Simulation summary

At the phonons alone in r2SCAN, at 300 K level, tetragonal PtCuGa₄ in No. 123 shows a mean free path of electrons at 300 K in r2SCAN of 9.2 nm.
According to r2SCAN+U, monoclinic Na₂MnGeO₄ in No. 7 has a largest atomic moment of 4.04 μB, a magnetisation of 0.00 T and a lead of parallel spins over the best other order of -1 meV per magnetic atom.